DFT results

r²SCAN gives C_O accompanied by added H near the interface of an a-SiO2 layer on a-InGaZnO4 (model #2) (3.4 Å deep in a-InGaZnO4, measured from interface 2) (remark: one site in one model; shallow levels aren't counted; the passivant doesn't stay bonded at the defect; includes a wider rearrangement of the stack) a stable charge across the gap of amorphous InGaZnO4 of 7 e.
HSE06 predicts that C substituting for O, with H added, near the a-HfO2/a-InGaZnO4 interface (3.1 Å deep in a-InGaZnO4, measured from interface 1) (remark: one site in one model; shallow levels aren't counted; the passivant doesn't stay bonded at the defect; includes a wider rearrangement of the stack; its depth differs with its charge) has a stable charge across the gap of amorphous InGaZnO4 of 7 e.
HSE06 predicts that C on O's site near the interface of amorphous Al2O3 on amorphous InGaZnO4 (3.5 Å into the amorphous InGaZnO4 from interface 2) (remark: one site in one model; shallow levels aren't counted; includes a wider rearrangement of the stack) has a stable charge across the gap of amorphous InGaZnO4 of 6 e.